Ca2Bi2Se5 [P-3m1] / HSE06 / calculated band gap 1.4 eV
Mg4VN4 [P-1] / HSE06 / calculated band gap 0.4 eV
C13H10ClNO [P21] / r2SCAN+rVV10 / calculated band gap 3.9 eV
Pb2IrO6 [Pnnm] / HSE06 / calculated band gap 0.3 eV
RbCd2GaO4 [I-42m] / HSE06 / calculated band gap 2.3 eV
Hf2Fe7 [C2/m] / r2SCAN / calculated band gap 0.0 eV
Cu3AuZn2 [C2/c] / r2SCAN / calculated band gap 0.0 eV
Na2Dy2B2TeO10 [P2_1/c] / HSE06 (remark: 4f levels left out) / calculated band gap 5.0 eV
ErMo2Al4 [I4/mmm] / r2SCAN (remark: 4f levels left out) / calculated band gap 0.0 eV
KDyMnSe3 [Cmcm] / r2SCAN+rVV10 (remark: 4f levels left out) / calculated band gap 2.0 eV
Sr2CdWO6 [P2_1/c] / GW (G₀W₀@r2SCAN) / calculated band gap 5.2 eV
Ca8Bi5P [I-4] / r2SCAN+rVV10 / calculated band gap 0.0 eV
SrMgH4 [Cmc21] / HSE06 / calculated band gap 3.7 eV
Ti2Se3 [C2/m] / r2SCAN / calculated band gap 0.0 eV
Li4Au2PbSn [P-4m2] / HSE06 / calculated band gap 0.0 eV
YbZnPb [P6_3mc] / HSE06 / calculated band gap 0.0 eV